Calculated properties

According to r²SCAN, V_O + F near the interface of a-ZrO₂ on a-Al₂O₃ (5.2 Å deep in a-Al₂O₃, measured from interface 1) (remark: one site in one model; a nearby site is lower; a lower state of another sort isn't counted; a lower structure may be missing; not checked against measurements) has an E_B, positive when bound, relative to interstitial F 5.5 Å deep in amorphous Al₂O₃, E_F = E_VBM of amorphous ZrO₂ of 3.98 eV.